F on O's site in amorphous InGaZnO4 of low density (5.24 g/cm³) (at an O site originally bonded to Ga at 1.82 Å, Ga at 1.89 Å, Zn at 2.03 Å) was studied in DD-PBE0 (remark: a learned potential made the glass; not checked against measurements; one site in one model; includes a lasting rearrangement of the glass), where its transition level below conduction band (+1/-1) equals -0.01 eV.
Within RPBE-D3//r2SCAN+rVV10, SiH$_3$(NiPr$_2$) adsorbed on Si-CH$_3$-terminated a-SiO$_2$ (4.1 Si-CH$_3$ nm⁻²) (0.69 intact molecules per nm²) (remark: not checked against measurements; one small patch, and a learned potential made the glass) is found to have an adsorption energy (negative if bound) of -0.60 eV.